Simulation summary

Compound, Case, Method, Result
H-covered Si(001)-2×1, "reaction CH3(g) + H* → CH4(g) (abstraction by a radical) at a surface Ge atom next to Si, 2.36 nm² cell", r2SCAN+rVV10, C-H distance at the transition state (a bond that the reaction forms) 2.05 Å; Ge-H distance at the transition state (a bond that the reaction breaks) 1.57 Å
otherwise Cl-covered Ge(001)-2×1, "reaction CH3* + H* → CH4(g) (recombinative desorption) at the two atoms of one dimer (Ge-CH3 and Ge-H), 2.56 nm² cell", r2SCAN+rVV10, C-H distance at the transition state (a bond that the reaction forms) 1.51 Å; Ge-C distance at the transition state (a bond that the reaction breaks) 2.16 Å; Ge-H distance at the transition state (a bond that the reaction breaks) 1.91 Å; lower bound on the transition state's imaginary frequency 1309 cm-1
otherwise H-covered Si(001)-2×1, "reaction Ga(CH3)2* + H* → GaCH3* + CH4(g) (elimination from an adsorbed fragment; the group's CH3 leaves with the other site's H, and its Ga atom bonds to that site) at the two atoms of one dimer (Si-Ga(CH3)2 and Si-H), 2.36 nm² cell", r2SCAN+rVV10, C-H distance at the transition state (a bond that the reaction forms) 1.47 Å; Ga-Si distance at the transition state (a bond that the reaction forms) 2.69 Å; Ga-C distance at the transition state (a bond that the reaction breaks) 2.19 Å; Si-H distance at the transition state (a bond that the reaction breaks) 1.95 Å; lower bound on the transition state's imaginary frequency 1279 cm-1